First-principles data

## In3SbTe6, 2D form, on the lattice of Bi3SbTe6
HSE06 results
remark: doubtful
electron affinity: 4.75 eV

## SnGeSe2, 2D form, +2.4% biaxial strain in its plane
PBE results
remark: doubtful
electron effective mass m*: 0.23 m_0

## WSiC2 [P3m1]
PBEsol results
electronic DOS in a window of about ±0.4 eV centered on the Fermi energy: 0.329 states/eV per atom

## MoSSe, 2D form, -2% biaxial strain in its plane
PBE0@PBE results
electron affinity: 3.20 eV

## trigonal GaAl2P3 [No. 156]
PBE results
bulk elastic modulus: 81 GPa

## tetragonal LiAgSe [No. 129], -1% biaxial strain in the (001) plane
PBEsol results
remark: doubtful: the k-mesh, or the interpolation on it, may be too coarse
c: 6.576 Å
ρ: 6.295 g/cc
average nearest-neighbor distance: 2.595 Å
smallest first-neighbour distance of silver: 2.695 Å
maximum first-shell bond length around silver: 3.008 Å
lattice strain Δd/d0 of the (001) planes: 0.869 %

## trigonal Sn4S3SeTe4 [No. 156], +1.8% shear strain between [11-20] and [1-100]
PBE+D3(BJ) results
remark: doubtful: the average over energy may be far from the value at the Fermi level itself, and can even change the other way
electronic DOS in a window of about ±0.4 eV centered on the Fermi energy: 0.395 states/eV per atom

## tetragonal Hg2SSe [No. 115], +1% biaxial strain in the (001) plane
PBEsol+D3 results
min. optical phonon freq. at Γ (imag. as negative): 22.36 cm⁻¹

## rhombohedral MnVO3 [No. 148], at 3 GPa
PBEsol results
remark: doubtful
electronic DOS in a window of about ±0.2 eV centered on the Fermi energy: 0.389 states/eV per atom
spin polarization P close to the Fermi level: -75.83 %

## orthorhombic PtPdCo2 [No. 47]
LDA results
total magnetic moment per atom: 1.11 Bohr magnetons per atom

## ScVCu2 [P4/mmm]
LDA results
computed VBM–CBM gap: 0.00 eV

## ScAlO3 [C2/m], -2.25% biaxial strain in the (001) plane, other dimensions held
PBEsol results
mh* (harmonic average over directions): 1.971 m_0